Simulation summary

SrAl2H2 [P-3m1, no. 164] / HSE06 / ΔHf -0.3 eV/atom
CsRbSbF5 [Amm2, no. 38] / PET-MAD-S 1.6 (machine-learned potential) / ΔHf -2.8 eV/atom
ScAsO4 [I41/a, no. 88] / LDA / ΔHf -2.6 eV/atom
Cu2IrGa [P4/mmm, no. 123] / HSE06 / ΔHf -0.3 eV/atom
CaPtSiGe2 [I4mm, no. 107] / AM05 / ΔHf -0.6 eV/atom
Sc2InGaN4 [P2/m] / PBEsol / ΔHf -1.0 eV/atom
Ag2ZnSiSe2S2 [C2, no. 5] / PBEsol / ΔHf -0.4 eV/atom
Na4Au2PBi [Amm2] / PBEsol / ΔHf -0.4 eV/atom
LaNi2BiC [Cmcm, no. 63] / MACE-MPA-0 (machine-learned potential) / ΔHf -0.2 eV/atom
Ga2In2Te5Se [Cm, no. 8] / HSE06+D3(BJ) / ΔHf -0.4 eV/atom
Mg2Cd2Se3S [P1, no. 1] / PBEsol / ΔHf -0.9 eV/atom
rock-salt NaCl [Fm-3m, no. 225] / rev-vdW-DF2 / ΔHf -2.0 eV/atom; vs observed: formation enthalpy -411 kJ/mol (298 K, bomb calorimetry)
MoSnPb [Ima2, no. 46] / LDA / ΔHf 0.2 eV/atom
SrMgOTe [P63mc, no. 186] / HSE06 / ΔHf -2.0 eV/atom
TaTi3C4 [Cmmm, no. 65] / PET-OMat-S (machine-learned potential) / ΔHf -0.9 eV/atom
Sc2CuGa3 [P3m1, no. 156] / SOGGA / ΔHf -0.6 eV/atom
TiSi [P4/mmm] / PBEsol / ΔHf -0.1 eV/atom; vs observed: TiSi (orthorhombic, Pnma): formation enthalpy -39.2 kcal/mol
In2GaAl2Sb5 [Imm2, no. 44] / PBEsol / ΔHf -0.1 eV/atom
BiAlPAs [P-4m2] / HSE06 / ΔHf 0.0 eV/atom
Zr2PdBi3 [P-4m2, no. 115] / PBEsol / ΔHf -0.4 eV/atom
La4RuIr [Cmmm, no. 65] / mBEEF (remark: doubtful: it includes the strain energy of another functional's geometry) / ΔHf -0.5 eV/atom
Ta3InB [Pm-3m] / r2SCAN+SOC / ΔHf 0.0 eV/atom
SiGeO4 [Pnc2, no. 30] / r²SCAN / ΔHf -2.3 eV/atom
Ag2GeTe2S [Cmc21] / PBEsol / ΔHf -0.1 eV/atom
WV3C4 [Pmm2, no. 25] / LDA / ΔHf -0.1 eV/atom
SnTaNbS6 [Cm, no. 8] / r²SCAN / ΔHf -0.8 eV/atom
Mo4V2C3 [P31m, no. 157] / optB88-vdW / ΔHf -0.3 eV/atom
Li6NI3 [P-3m1] / TPSS / ΔHf -0.9 eV/atom
ScTi2InC [P4/mmm] / SCAN (remark: doubtful: it includes the strain energy of another functional's geometry) / ΔHf -0.7 eV/atom
MgPb2S2Se [I4/mmm, no. 139] / SCAN / ΔHf -0.9 eV/atom
Ti2ZrVGe2 [P-4m2, no. 115] / RPA@r2SCAN / ΔHf -0.5 eV/atom
WC-type TaC / HSE06 / ΔHf -0.3 eV/atom; vs observed: TaC (Fm-3m): formation enthalpy -144.7 kJ/mol (298 K)